DFT results

Q: What does r²SCAN+rVV10 give for WMo2Ni (R-3m) (in the unit cell of NbMo2Ni)?
A: The calculated band gap is 0.0 eV.

Task: estimate the MACE-MPA-0 (machine-learned potential) result for HfNb3C2P2 (P3m1).
Answer: lowest optical phonon at the zone centre (negative if imaginary) 91.38 cm⁻¹

Q: What does HSE give for Ru6Al5P (Immm)?
A: The density of states within about 0.4 eV of the Fermi level is 0.417 states/eV per atom.

Task: estimate the HSE result for KBa2BiO5 (Immm) (-1.5% biaxial strain in the (010) plane) (remark: doubtful).
Answer: hole mass (harmonic mean over directions) 1.850 m_e

Task: estimate the HSE result for Cu2Ge (P4/nmm) (remark: doubtful: it includes the strain energy of another functional's geometry).
Answer: formation energy 0.1 eV/atom

Q: What does rVV10 give for C4H12F4O2Se2Sn2 (P-1) (-2.4% uniaxial strain along [100])?
A: The hole mass (harmonic mean over directions) is 2.748 m_e, the energy relative to the unstrained cell is 0.261 meV/atom and the uniaxial stress, positive in tension is -0.304 GPa.

Q: What does HSE give for CsKLaBiS4 (P2/m)?
A: The formation energy is -1.4 eV/atom.

Q: What does DFT-LDA give for SrVF6 (Fm-3m)?
A: The density of states within about 0.2 eV of the Fermi level is 0.995 states/eV per atom, the spin polarisation near the Fermi level is 100 % and the largest spin moment on one atom is 0.919 μB.